Relaxed structures from a DFT study of CH3CH2C(O)CHCCCH adsorbed on Ir(100)

They can include metastable forms and reference structures, such as a clean host or a free molecule. Learned potentials proposed many of the starting structures, and made any amorphous part.

A slab (C7H7Ir80O), relaxed in rev-vdW-DF2 with the first 48 atoms held:
95
Lattice="10.9144 0 0 0 10.9144 0 0 0 27.5" pbc="T T F"
Ir 0 0 6
Ir 2.729 0 6
Ir 5.457 0 6
Ir 8.186 0 6
Ir 0 2.729 6
Ir 2.729 2.729 6
Ir 5.457 2.729 6
Ir 8.186 2.729 6
Ir 0 5.457 6
Ir 2.729 5.457 6
Ir 5.457 5.457 6
Ir 8.186 5.457 6
Ir 0 8.186 6
Ir 2.729 8.186 6
Ir 5.457 8.186 6
Ir 8.186 8.186 6
Ir 1.364 1.364 7.929
Ir 4.093 1.364 7.929
Ir 6.822 1.364 7.929
Ir 9.55 1.364 7.929
Ir 1.364 4.093 7.929
Ir 4.093 4.093 7.929
Ir 6.822 4.093 7.929
Ir 9.55 4.093 7.929
Ir 1.364 6.822 7.929
Ir 4.093 6.822 7.929
Ir 6.822 6.822 7.929
Ir 9.55 6.822 7.929
Ir 1.364 9.55 7.929
Ir 4.093 9.55 7.929
Ir 6.822 9.55 7.929
Ir 9.55 9.55 7.929
Ir 0 0 9.859
Ir 2.729 0 9.859
Ir 5.457 0 9.859
Ir 8.186 0 9.859
Ir 0 2.729 9.859
Ir 2.729 2.729 9.859
Ir 5.457 2.729 9.859
Ir 8.186 2.729 9.859
Ir 0 5.457 9.859
Ir 2.729 5.457 9.859
Ir 5.457 5.457 9.859
Ir 8.186 5.457 9.859
Ir 0 8.186 9.859
Ir 2.729 8.186 9.859
Ir 5.457 8.186 9.859
Ir 8.186 8.186 9.859
Ir 1.374 1.352 11.832
Ir 4.073 1.362 11.843
Ir 6.809 1.36 11.819
Ir 9.551 1.37 11.807
Ir 1.364 4.093 11.802
Ir 4.097 4.093 11.808
Ir 6.824 4.091 11.82
Ir 9.558 4.108 11.797
Ir 1.362 6.823 11.807
Ir 4.101 6.822 11.812
Ir 6.823 6.823 11.826
Ir 9.54 6.819 11.813
Ir 1.37 9.549 11.819
Ir 9.55 9.545 11.804
Ir 4.094 9.564 11.833
Ir 6.82 9.557 11.833
Ir 0.011 2.738 13.63
Ir 2.716 2.763 13.636
Ir 0.003 5.457 13.633
Ir 2.728 5.45 13.63
Ir 5.457 5.45 13.638
Ir 8.195 5.453 13.636
Ir 2.722 8.147 13.628
Ir 5.453 8.175 13.639
Ir 8.194 8.193 13.64
Ir 10.91 8.187 13.632
Ir 10.885 10.913 13.62
Ir 8.198 0.005 13.705
Ir 8.229 2.745 13.691
Ir 5.488 2.761 13.723
Ir 2.684 10.913 13.72
Ir 5.381 10.847 13.807
C 6.241 1.444 15.127
C 7.679 1.414 15.184
C 5.132 0.757 15.619
O 2.396 10.646 15.735
H 8.206 1.368 16.147
C 4.319 0.738 16.728
C 3.031 0.177 16.759
H 0.398 0.887 17.085
H 4.67 1.243 17.632
H 1.4 2.17 17.802
C 1.044 1.139 17.939
C 2.221 0.154 18.029
H 1.838 10.044 18.165
H 2.869 0.391 18.885
H 0.442 1.1 18.857

A slab (C7H7Ir80O), relaxed in rev-vdW-DF2 with the first 48 atoms held:
95
Lattice="10.9144 0 0 0 10.9144 0 0 0 27.5" pbc="T T F"
Ir 0 0 6
Ir 2.729 0 6
Ir 5.457 0 6
Ir 8.186 0 6
Ir 0 2.729 6
Ir 2.729 2.729 6
Ir 5.457 2.729 6
Ir 8.186 2.729 6
Ir 0 5.457 6
Ir 2.729 5.457 6
Ir 5.457 5.457 6
Ir 8.186 5.457 6
Ir 0 8.186 6
Ir 2.729 8.186 6
Ir 5.457 8.186 6
Ir 8.186 8.186 6
Ir 1.364 1.364 7.929
Ir 4.093 1.364 7.929
Ir 6.822 1.364 7.929
Ir 9.55 1.364 7.929
Ir 1.364 4.093 7.929
Ir 4.093 4.093 7.929
Ir 6.822 4.093 7.929
Ir 9.55 4.093 7.929
Ir 1.364 6.822 7.929
Ir 4.093 6.822 7.929
Ir 6.822 6.822 7.929
Ir 9.55 6.822 7.929
Ir 1.364 9.55 7.929
Ir 4.093 9.55 7.929
Ir 6.822 9.55 7.929
Ir 9.55 9.55 7.929
Ir 0 0 9.859
Ir 2.729 0 9.859
Ir 5.457 0 9.859
Ir 8.186 0 9.859
Ir 0 2.729 9.859
Ir 2.729 2.729 9.859
Ir 5.457 2.729 9.859
Ir 8.186 2.729 9.859
Ir 0 5.457 9.859
Ir 2.729 5.457 9.859
Ir 5.457 5.457 9.859
Ir 8.186 5.457 9.859
Ir 0 8.186 9.859
Ir 2.729 8.186 9.859
Ir 5.457 8.186 9.859
Ir 8.186 8.186 9.859
Ir 1.366 1.357 11.819
Ir 4.094 1.367 11.827
Ir 6.819 1.353 11.814
Ir 9.547 1.364 11.809
Ir 1.359 4.095 11.81
Ir 4.1 4.09 11.807
Ir 6.826 4.095 11.8
Ir 9.556 4.112 11.824
Ir 1.365 6.808 11.826
Ir 4.099 6.821 11.812
Ir 6.825 6.829 11.805
Ir 9.563 6.807 11.83
Ir 1.367 9.537 11.817
Ir 4.085 9.566 11.824
Ir 6.821 9.56 11.817
Ir 9.557 9.564 11.815
Ir 5.495 2.736 13.631
Ir 8.172 2.731 13.626
Ir 5.467 5.466 13.636
Ir 8.157 5.466 13.639
Ir 2.739 8.16 13.633
Ir 5.464 8.183 13.634
Ir 8.184 8.188 13.633
Ir 10.898 8.182 13.625
Ir 5.458 10.912 13.646
Ir 8.192 10.913 13.64
Ir 10.799 2.736 13.678
Ir 2.849 2.765 13.696
Ir 2.726 5.438 13.688
Ir 10.893 5.456 13.722
Ir 2.761 10.849 13.795
Ir 10.902 10.867 13.795
C 1.349 1.047 15.106
C 1.272 2.46 15.13
C 1.388 10.633 15.381
O 0.585 5.248 15.618
C 2.189 3.419 15.682
C 1.913 4.907 15.674
H 2.826 7.657 15.993
H 1.368 9.992 16.26
H 2.924 3.085 16.423
H 3.723 5.418 16.721
C 2.646 5.639 16.803
C 2.398 7.138 16.88
H 1.322 7.358 16.916
H 2.295 5.173 17.745
H 2.883 7.565 17.77

A slab (C7H7Ir80O), relaxed in rev-vdW-DF2 with the first 48 atoms held:
95
Lattice="10.9144 0 0 0 10.9144 0 0 0 27.5" pbc="T T F"
Ir 0 0 6
Ir 2.729 0 6
Ir 5.457 0 6
Ir 8.186 0 6
Ir 0 2.729 6
Ir 2.729 2.729 6
Ir 5.457 2.729 6
Ir 8.186 2.729 6
Ir 0 5.457 6
Ir 2.729 5.457 6
Ir 5.457 5.457 6
Ir 8.186 5.457 6
Ir 0 8.186 6
Ir 2.729 8.186 6
Ir 5.457 8.186 6
Ir 8.186 8.186 6
Ir 1.364 1.364 7.929
Ir 4.093 1.364 7.929
Ir 6.822 1.364 7.929
Ir 9.55 1.364 7.929
Ir 1.364 4.093 7.929
Ir 4.093 4.093 7.929
Ir 6.822 4.093 7.929
Ir 9.55 4.093 7.929
Ir 1.364 6.822 7.929
Ir 4.093 6.822 7.929
Ir 6.822 6.822 7.929
Ir 9.55 6.822 7.929
Ir 1.364 9.55 7.929
Ir 4.093 9.55 7.929
Ir 6.822 9.55 7.929
Ir 9.55 9.55 7.929
Ir 0 0 9.859
Ir 2.729 0 9.859
Ir 5.457 0 9.859
Ir 8.186 0 9.859
Ir 0 2.729 9.859
Ir 2.729 2.729 9.859
Ir 5.457 2.729 9.859
Ir 8.186 2.729 9.859
Ir 0 5.457 9.859
Ir 2.729 5.457 9.859
Ir 5.457 5.457 9.859
Ir 8.186 5.457 9.859
Ir 0 8.186 9.859
Ir 2.729 8.186 9.859
Ir 5.457 8.186 9.859
Ir 8.186 8.186 9.859
Ir 1.371 1.358 11.803
Ir 4.088 1.372 11.809
Ir 6.81 1.368 11.793
Ir 9.549 1.364 11.801
Ir 1.367 4.093 11.821
Ir 4.101 4.091 11.817
Ir 6.83 4.101 11.826
Ir 9.548 4.102 11.808
Ir 1.367 6.811 11.821
Ir 4.102 6.818 11.808
Ir 6.849 6.828 11.845
Ir 9.555 6.847 11.831
Ir 1.351 9.526 11.832
Ir 6.827 9.535 11.814
Ir 4.087 9.55 11.804
Ir 9.547 9.553 11.821
Ir 0.006 0.014 13.631
Ir 2.736 -0.001 13.632
Ir 5.45 0.002 13.627
Ir 8.157 0.031 13.607
Ir 2.733 2.72 13.637
Ir 5.459 2.719 13.634
Ir 2.761 5.456 13.635
Ir 5.464 5.46 13.639
Ir 2.743 8.185 13.644
Ir 5.425 8.195 13.636
Ir 0.026 2.684 13.687
Ir 8.163 2.697 13.697
Ir 0.082 5.443 13.715
Ir 8.122 8.251 13.715
Ir 8.151 5.505 13.801
Ir 0.026 8.249 13.776
C 9.586 4.486 15.12
C 9.553 3.085 15.213
C 9.544 5.834 15.293
O 8.669 8.526 15.631
C 10.421 6.89 15.7
C 9.995 8.292 15.768
H 10.827 0.156 15.88
H 9.547 2.553 16.17
H 0.368 6.616 16.317
H 0.837 8.935 16.818
C 10.378 10.613 16.797
H 9.298 10.818 16.779
C 10.667 9.125 16.853
H 10.831 0.22 17.652
H 10.296 8.723 17.816

A slab (C7H7Ir80O), relaxed in rev-vdW-DF2 with the first 48 atoms held:
95
Lattice="10.9144 0 0 0 10.9144 0 0 0 27.5" pbc="T T F"
Ir 0 0 6
Ir 2.729 0 6
Ir 5.457 0 6
Ir 8.186 0 6
Ir 0 2.729 6
Ir 2.729 2.729 6
Ir 5.457 2.729 6
Ir 8.186 2.729 6
Ir 0 5.457 6
Ir 2.729 5.457 6
Ir 5.457 5.457 6
Ir 8.186 5.457 6
Ir 0 8.186 6
Ir 2.729 8.186 6
Ir 5.457 8.186 6
Ir 8.186 8.186 6
Ir 1.364 1.364 7.929
Ir 4.093 1.364 7.929
Ir 6.822 1.364 7.929
Ir 9.55 1.364 7.929
Ir 1.364 4.093 7.929
Ir 4.093 4.093 7.929
Ir 6.822 4.093 7.929
Ir 9.55 4.093 7.929
Ir 1.364 6.822 7.929
Ir 4.093 6.822 7.929
Ir 6.822 6.822 7.929
Ir 9.55 6.822 7.929
Ir 1.364 9.55 7.929
Ir 4.093 9.55 7.929
Ir 6.822 9.55 7.929
Ir 9.55 9.55 7.929
Ir 0 0 9.859
Ir 2.729 0 9.859
Ir 5.457 0 9.859
Ir 8.186 0 9.859
Ir 0 2.729 9.859
Ir 2.729 2.729 9.859
Ir 5.457 2.729 9.859
Ir 8.186 2.729 9.859
Ir 0 5.457 9.859
Ir 2.729 5.457 9.859
Ir 5.457 5.457 9.859
Ir 8.186 5.457 9.859
Ir 0 8.186 9.859
Ir 2.729 8.186 9.859
Ir 5.457 8.186 9.859
Ir 8.186 8.186 9.859
Ir 1.344 1.367 11.843
Ir 4.081 1.368 11.819
Ir 6.822 1.359 11.807
Ir 9.56 1.377 11.832
Ir 1.366 4.08 11.832
Ir 4.092 4.087 11.833
Ir 6.821 4.098 11.805
Ir 9.555 4.094 11.819
Ir 1.373 6.822 11.812
Ir 4.095 6.821 11.825
Ir 6.811 6.824 11.813
Ir 9.547 6.821 11.807
Ir 6.83 9.536 11.797
Ir 1.368 9.551 11.809
Ir 4.095 9.552 11.82
Ir 9.55 9.55 11.803
Ir 8.156 2.73 13.621
Ir 2.724 5.468 13.639
Ir 5.465 5.45 13.64
Ir 8.182 5.456 13.632
Ir 10.908 5.497 13.628
Ir 2.729 8.193 13.638
Ir 5.467 8.19 13.637
Ir 8.189 8.186 13.633
Ir 10.913 8.193 13.63
Ir 8.196 10.905 13.63
Ir 10.902 10.881 13.637
Ir 5.469 2.723 13.706
Ir 10.871 2.729 13.719
Ir 2.758 10.882 13.724
Ir 5.5 10.899 13.692
Ir 2.654 2.797 13.804
C 3.509 1.285 15.128
C 4.947 1.315 15.184
C 2.406 1.982 15.621
O 10.596 3.032 15.73
H 5.474 1.36 16.147
C 1.598 2.025 16.733
C 0.32 2.609 16.761
H 8.522 2.245 17.135
H 1.949 1.53 17.643
H 9.361 0.827 17.806
C 9.149 1.894 17.967
C 10.448 2.71 18.043
H 10.207 3.775 18.2
H 8.578 1.996 18.9
H 0.16 2.383 18.884

A slab (C7H7Ir80O), relaxed in rev-vdW-DF2 with the first 48 atoms held:
95
Lattice="10.9144 0 0 0 10.9144 0 0 0 27.5" pbc="T T F"
Ir 0 0 6
Ir 2.729 0 6
Ir 5.457 0 6
Ir 8.186 0 6
Ir 0 2.729 6
Ir 2.729 2.729 6
Ir 5.457 2.729 6
Ir 8.186 2.729 6
Ir 0 5.457 6
Ir 2.729 5.457 6
Ir 5.457 5.457 6
Ir 8.186 5.457 6
Ir 0 8.186 6
Ir 2.729 8.186 6
Ir 5.457 8.186 6
Ir 8.186 8.186 6
Ir 1.364 1.364 7.929
Ir 4.093 1.364 7.929
Ir 6.822 1.364 7.929
Ir 9.55 1.364 7.929
Ir 1.364 4.093 7.929
Ir 4.093 4.093 7.929
Ir 6.822 4.093 7.929
Ir 9.55 4.093 7.929
Ir 1.364 6.822 7.929
Ir 4.093 6.822 7.929
Ir 6.822 6.822 7.929
Ir 9.55 6.822 7.929
Ir 1.364 9.55 7.929
Ir 4.093 9.55 7.929
Ir 6.822 9.55 7.929
Ir 9.55 9.55 7.929
Ir 0 0 9.859
Ir 2.729 0 9.859
Ir 5.457 0 9.859
Ir 8.186 0 9.859
Ir 0 2.729 9.859
Ir 2.729 2.729 9.859
Ir 5.457 2.729 9.859
Ir 8.186 2.729 9.859
Ir 0 5.457 9.859
Ir 2.729 5.457 9.859
Ir 5.457 5.457 9.859
Ir 8.186 5.457 9.859
Ir 0 8.186 9.859
Ir 2.729 8.186 9.859
Ir 5.457 8.186 9.859
Ir 8.186 8.186 9.859
Ir 1.343 1.368 11.843
Ir 4.081 1.368 11.819
Ir 6.822 1.359 11.808
Ir 9.559 1.377 11.833
Ir 1.365 4.082 11.832
Ir 4.092 4.088 11.832
Ir 6.822 4.098 11.806
Ir 9.556 4.094 11.82
Ir 1.372 6.823 11.811
Ir 4.095 6.821 11.825
Ir 6.811 6.824 11.813
Ir 9.547 6.821 11.807
Ir 6.83 9.536 11.798
Ir 1.368 9.551 11.809
Ir 4.095 9.553 11.82
Ir 9.55 9.55 11.803
Ir 8.157 2.73 13.622
Ir 2.724 5.469 13.639
Ir 5.465 5.451 13.64
Ir 8.182 5.456 13.632
Ir 10.908 5.498 13.628
Ir 2.729 8.193 13.638
Ir 5.467 8.191 13.637
Ir 8.189 8.186 13.633
Ir 10.913 8.193 13.63
Ir 8.196 10.904 13.63
Ir 10.902 10.881 13.639
Ir 5.468 2.722 13.705
Ir 10.872 2.726 13.723
Ir 2.757 10.881 13.726
Ir 5.499 10.899 13.692
Ir 2.658 2.795 13.792
C 3.502 1.287 15.13
C 4.942 1.313 15.183
C 2.416 2.012 15.622
O 10.612 3.079 15.731
H 5.47 1.359 16.145
C 1.638 2.133 16.747
C 0.375 2.754 16.771
H 9.736 4.951 17.376
H 2.002 1.69 17.678
H 9.631 2.542 18.08
C 10.598 3.073 18.07
C 10.355 4.584 18.206
H 0.39 5.138 18.196
H 0.287 2.696 18.908
H 9.838 4.803 19.15
